Within r2SCAN, Re<sub>3</sub>BeAlSi<sub>4</sub> (P4/nmm) is found to have a formation energy from the elements of -0.4 eV per atom.

Within r2SCAN, LiMg<sub>4</sub>Sb<sub>2</sub>As (R-3m) is found to have a volume of 24 Å^3/atom.

Rb<sub>5</sub>Na<sub>7</sub>Lu<sub>4</sub>F<sub>24</sub> (P2<sub>1</sub>) was studied in r2SCAN, where its volume equals 16 Å^3/atom.

Within r2SCAN+rVV10, ordered La<sub>3</sub>In<sub>0.5</sub>Ga<sub>0.5</sub> (P-6m2) is found to have a formation energy from the elements of -0.4 eV per atom.

Within r2SCAN+rVV10, from the optical spectrum, Rb<sub>5</sub>Bi<sub>4</sub> (C2/m) is found to have a Drude plasma frequency of 1.07 eV.

GeSbTe<sub>2</sub>Cl (R3m) was studied in an independent-particle absorption spectrum (r2SCAN+rVV10, shifted to HSE06's gap), where its theoretical maximum solar cell efficiency for a film 100 nm thick equals 29.8 %, its birefringence at 589 nm equals 0.688, its real part of the complex refractive index at 589 nm equals 5.85 and its computed absorption onset offset E<sub>onset</sub> − E<sub>g</sub> equals 0.07 eV.

Within r2SCAN, SrB<sub>2</sub>S<sub>4</sub> (Cc) is found to have a mass per unit volume of 2.55 g cm⁻³, an energy relative to the most stable decomposition products of 14 meV per atom and a cohesion energy of 4.80 eV per atom.

Zr3Sn (Fm-3m) was studied in PBE, where its mass per unit volume equals 7.32 g cm⁻³, its energy relative to the most stable decomposition products equals 165 meV per atom, its cohesion energy equals 5.65 eV per atom and its density of states at the Fermi energy equals 1.39 per eV per atom.